r²SCAN+rVV10 gives the etch step *ZrBr + HBr(g) → *ZrBr-Br + H (on 1 O), where Br is shared with Zr (HBr splitting its H-Br bond; once the site has reacted with 1 HBr) on bare monoclinic ZrO2(001) (1.07 nm² cell) (remark: the saddle may be that of another motion; the surface is metastable, as it has a lower form; charges from the smooth valence density) a transition-state Bader charge q of the reacting zirconium atom of 2.58 e, a transition-state Bader charge q of the reacting oxygen atom of -1.25 e, a transition-state Bader charge q of the reacting bromine atom of -0.16 e and a transition-state Bader charge q of the reacting hydrogen atom of 0.17 e. DFT-HSE06 predicts that Sr on the Ga site (Sr(Ga)) in monoclinic Ga2O3 (charge 0, spin 1/2, on the Ga site with 6 O at a mean 2.00 Å, about C1 symmetry, nucleus: O with 2 Ga at 1.90 to 2.09 Å and 1 Sr at 2.39 Å, with the most spin) (remark: a lower, rearranged state exists) has an atomic p spin population ρ_p (PAW sphere) of 0.542 electrons. DFT-r2SCAN gives an O vacancy holding one H (charge 0; as H on metal; the missing O was bonded to 3 In and 1 Ga; nearest metals Ga at 2.1 Å, In at 2.5 Å, In at 2.7 Å, In at 3.2 Å and In at 3.2 Å) in amorphous In-Ga oxide (In:Ga = 1:1) (remark: not checked against measurements; a learned potential made the glass; this form is never the stable one in HSE06) a root-mean-square width of the entire electron spin resonance spectrum arising from indium, gallium and hydrogen hyperfine interactions of 717.5 mT, a root-mean-square width of the entire electron spin resonance spectrum arising from indium, gallium and hydrogen hyperfine interactions (neglecting the nucleus that broadens it most) of 12.8 mT and a PR_spin (fraction of cell, ≈180 atoms) of 0.022. transition-state theory on r²SCAN+rVV10 gives the reaction O-SiMe2(OMe)* + H2O → O-SiMe2(OH)* + MeOH (co-reactant's ligand exchange; following O-H* + SiMe2(OMe)2 → O-SiMe2(OMe)* + MeOH; the grafted Si is bonded to one O of the surface) on α-cristobalite SiO2(101) with a single-silanol density of 4.9 nm⁻² (1.63 nm² cell) (remark: this method missed its lab check on barriers; a higher saddle may lie on the way) a log_10 k(300 °C) for barrier crossing by the adsorbed reactant (k in s⁻¹) of 1.5 and a log_10 k(400 °C) for barrier crossing by the adsorbed reactant (k in s⁻¹) of 2.9.